NaSrP (F-43m) by r2SCAN → shear modulus 20 GPa, Young's modulus 51 GPa